gahnite (ZnAl2O4), Ir_Al defect, 1 out of 8 | HSE06 | energy of substitution: 6.5 eV
Ga2AlAs3 (R3), Ge substituting for Al (site 1 of 2), 1 in 8 | MACE-MPA-0 (machine-learned potential) | energy of substitution: 1.1 eV
Cs4KCuO2Se (P4/mmm), I substituting for Se, 1 in 4 | LDA (remark: doubtful: it includes the strain energy of another functional's geometry) | energy of substitution: -0.1 eV
monoclinic Hg2Ge2P3As (C2, No. 5), Si_P defect (site 2 of 2), 1 out of 12 | SevenNet-l3i5 (machine-learned potential) | energy of substitution: 0.6 eV
orthorhombic Nb5Si3 (Fmmm, No. 69), Ti_Si defect (10-fold site), 1 out of 12 | HSE06 | energy of substitution: 3.1 eV
tetragonal LiInSe2 (I4_1/amd, No. 141), Te_Se defect, 1 out of 16 | PBEsol | energy of substitution: 0.7 eV
tetragonal RuIn2 (P4/mmm, No. 123), Ag_In defect, 1 out of 16 | vdW-DF3-opt2 (remark: doubtful: it includes the strain energy of another functional's geometry) | energy of substitution: 0.6 eV
cubic V7Rh (Im-3m, No. 229), Au_Rh defect, 1 out of 4 | PBEsol | energy of substitution: 1.1 eV